According to PET-MAD-S 1.6+D3(BJ) (machine-learned potential), Cu2ZnSnSe4 (copper zinc tin selenide) (space group I-42m, #121) has a formation energy of -0.46 eV per atom. When Cu2ZnSnSe4 (I-4) is measured, the formation enthalpy is -391.91 kJ/mol (298 K, calorimetry from elements).